Calculated properties

| Crystal | Space group | System | Theory | Result | measured |
|---|---|---|---|---|---|
| epsilon-dititanium nitride | P42/mnm | (310)-oriented surface | r2SCAN | work function Φ 4.1 eV | - |
| ScInTe3 | R3m | - | HSE06 | calculated minimum direct band gap 1.31 eV | - |
| HfMoSi | Pnma | (101)-oriented surface | r2SCAN | work function Φ 3.9 eV | - |
| scandium monotelluride | P63/mmc | - | r2SCAN | mass density 5.64 g/cm^3; formation energy with respect to competing phases 19 meV per atom; cohesion energy 4.47 eV/atom; N(E_F) 0.59 per eV per atom | ScTe (hexagonal, P63/mmc): density 5.65 g/cm³ (298 K) |
| β-N2SZr2 | - | - | the RPA on formation and cohesion (on r2SCAN's orbitals) | E_coh (RPA) 6.68 eV/atom | - |
| AsMnO3 | Pnma | - | r2SCAN+U | calculated bandgap 2.6 eV | - |
| F4Li4Ni3O3 | I4/mmm | - | r2SCAN+U | shear modulus μ 77 GPa; E-modulus 191 GPa | - |
| GaMnSi | P4/nmm | (100)-oriented surface | r2SCAN | surface energy γ 1.4 J m⁻² | - |